DFT results

Compound; Space group; Case; expt.; Method; Result
InLuO3; Ibca; temperature: 300; -; DFT (r2SCAN); "lattice contribution to the thermal conductivity at 300 K, maximized over direction (Boltzmann equation, r2SCAN functional) 10.97 W/m-K; directionally averaged lattice thermal conductivity κ_l at 300 K for a monoisotopic composition (Peierls–Boltzmann equation, r2SCAN) 10.38 W/m-K; four-phonon (4ph) share of scattering among the phonons responsible for heat transport at 300 K from the Peierls–Boltzmann equation in r2SCAN 2.9 %; cutoff MFP giving half of the total lattice thermal conductivity at 300 K by the BTE with the r2SCAN meta-GGA 114.7 nm; lattice thermal conductivity along the a axis at 300 K from the Boltzmann transport equation with r2SCAN 10.97 W/m-K; lattice thermal conductivity along the b axis at 300 K (BTE, r2SCAN) 10.43 W/m-K"
CdCu2SiSe4; I-42m; -; -; r²SCANh; magnetization M 0.0 Bohr magnetons per atom
tristrontium aluminate; I4/mmm; gap: HSE06, wavelength: 589, thickness: 500; -; r²SCAN with independent particles and HSE06's gap; "polarization anisotropy of the absorption onset 0.69 eV; α at λ = 589 nm 0.00 per μm; photovoltaic efficiency limit for an absorber thickness of 500 nm 0.0 %; high-frequency dielectric constant ε_∞ in the independent-particle approximation 3.24; V-number 47.2"
ilmenite magnesium titanate; -; -; band gap = 3.7 eV (298 K); hybrid DFT (HSE06); computed band-gap energy 5.3 eV
MoAg2Cl6(10-14); R-3; -; -; r²SCAN+rVV10; E_surf 0.3 J m⁻²
zirconium carbosulfide; R-3m; spin-orbit: if heavy; -; r²SCAN with the coupling to phonons; linear specific heat coefficient γ_el (r2SCAN, incl. any SOC correction) 4.10 mJ/(mol K²)
Ga8Rh3Ho3; Immm; -; -; r²SCAN with the coupling to phonons; linear specific heat coefficient at the r2SCAN level 29.43 mJ/(mol K²)
VMg2O3; P-3m1; -; -; hybrid DFT (HSE06); "thermal-conductivity-weighted median phonon mean free path at 300 K from HSE06 BTE calculations 25.8 nm; HSE06-BTE ratio of four-phonon to total scattering for heat-conducting modes at T = 300 K 7.1 %; increase in lattice thermal conductivity on isotopic purification at 300 K (HSE06) 6.82 %"
InRh2Te; P21/c; -; -; DFT (r2SCAN); magnetization M 0.0 Bohr magnetons per atom
Tc5Si(20-1); C2/m; -; -; DFT (r2SCAN); E_surf 2.5 J m⁻²
Cu3Zr4(101); I4/mmm; -; -; DFT (r2SCAN); vacuum work function 3.9 eV
Ca2LaN2; R-3m; -; -; DFT (r2SCAN); magnetization M 0.0 Bohr magnetons per atom
manganese(II) phosphate fluoride; C2/c; -; -; r²SCAN, with a whole hole; "σ_abs at the first P K-edge XAS peak (FCH) 0.744 Mb; energy of the first absorption maximum at the phosphorus K edge in the full-core-hole (FCH) approximation 2152.65 eV; first-inflection energy of the phosphorus K absorption edge with a full 1s core hole 2150.2 eV; photon energy of the most intense P 1s NEXAFS resonance with a full core hole 2152.6 eV"
ordered Mg0.5Hg0.5Te; I-42d; temperature: 600, bands: hse06, carriers: electrons, doping: 19; -; AMSET without the carriers' screening of phonons (r²SCAN's bands fitted to HSE06's, with spin-orbit coupling); "Seebeck coefficient calculated with AMSET at 600 K and an electron concentration of 10¹⁹ cm⁻³ -149 μV/K; peak n-type thermoelectric power factor S²σ at 600 K from AMSET 3.0 μW/(cm K²); AMSET power factor at 600 K and optimal electron doping along the most favourable axis 3.1 μW/(cm K²); AMSET n-type PF_best/PF_worst at 600 K and the optimal doping for the best axis 1.1; maximum n-type thermoelectric figure of merit at 600 K for an assumed κ_L 0.16"
Ca3RhC4; C2/m; (100) surface; -; DFT (r2SCAN); E_surf 0.9 J m⁻²
Bi4Sb3Te; P-3m1; wavelength: 633, thickness: 10; -; r²SCAN+rVV10, from the optical spectrum; free-carrier plasma energy 1.34 eV
ZnSb2O4; P42/mbc; -; -; AMSET without the carriers' screening of phonons (r²SCAN's bands fitted to HSE06's, with spin-orbit coupling); "n-type carrier mobility at 900 K computed with AMSET 1 cm²/Vs; peak n-type thermoelectric power factor S²σ at 900 K from AMSET 4.6 μW/(cm K²); Seebeck coefficient calculated with AMSET at 900 K and an electron concentration of 10¹⁹ cm⁻³ -539 μV/K; maximum n-type thermoelectric figure of merit at 900 K for an assumed κ_L 0.33; second-best-axis μ_n at 900 K computed with AMSET 0.0 cm²/Vs; polar optical phonon scattering rate of electrons in the pure crystal at 900 K 732.9 per ps"
Cd2Au3K(011); Cmcm; -; -; DFT (r2SCAN); vacuum work function 3.8 eV
BiTaO4; Pnna; -; -; a calculation of effective masses (r²SCAN on HSE06's structure, without spin-orbit coupling); "conduction-band density of states effective mass 1.83 m0; DOS effective mass m_d* for holes 3.45 m0; average effective mass of holes 3.20 m0; smallest vertical gap to the next band up among states near the conduction band edge 0.20 eV; electron effective mass in the lightest direction 0.88 m0; m*_e along the heaviest axis 2.72 m0"
Be2Nb; P63/mmc; -; -; r²SCAN+rVV10; "G 115 GPa; Young modulus 277 GPa"
Al3RuNb2(10-10); P63/mmc; -; -; DFT (r2SCAN); E_surf 1.9 J m⁻²
GaLa2N3; C2/c; -; -; hybrid DFT (HSE06); assured DOS mass m_d* for holes from HSE06 1.33 m0
ZnBa2As2; Ibam; -; -; phonons at Γ and the response to a field (r²SCAN); "relative permittivity ε_r (static, AMSET input) 20.5; effective polar optical phonon energy 20 meV"
GaPtSr2; R3m; -; -; DFT (r2SCAN); volume 34 Å³ per atom